| formula | symmetry | case | functional | result |
|---|---|---|---|---|
| tetragonal BaI4Li2 | I422 | (112) surface plane | r2SCAN+rVV10 | specific surface energy 0.26 J/m^2 |
| orthorhombic B2O10Rb2Si3 | Fdd2 | - | HSE06 hybrid DFT | calculated energy gap 7.31 eV |
| GaP doped to 10^16.8 cm⁻³ with zinc, grown at 850 °C in 10^−2 bar of hydrogen with the anion chemical potential a fraction 0.25 of the way from the anion-poor to the anion-rich limit, and subsequently annealed at 500 °C | - | - | VASP (PBEsol with hybrid band edges) | log₁₀(p/cm⁻³) 16.78; log₁₀(solubility/cm⁻³) 19.10; supersaturation (μ − μ_sat) -0.946 eV |
| monoclinic BaO3Po | P21/m | - | r2SCAN meta-GGA | average volume per atom 19.2 Å³/atom |